* GePt4Si3 (Pm): r²SCAN formation energy per atom -0.6 eV per atom
* Ga2MgNi2Y (P-3m1): PET-OMat-S (machine-learned potential) formation energy per atom -0.5 eV per atom
* Hf3ZrN (Pm-3m): PBEsol formation energy per atom -0.8 eV per atom
* Ni4Ta (I4/m): PBEsol formation energy per atom -0.3 eV per atom
* CI2N2Sr2 (C2/m): r²SCAN formation energy per atom -1.5 eV per atom
* Mg3ScGaO6 (R3m): r²SCAN formation energy per atom -2.9 eV per atom
* AsSc2 (P4/nmm): LDA formation energy per atom -1.1 eV per atom
* Ag2S2SnTe2Zn (Fmm2): LDA formation energy per atom -0.3 eV per atom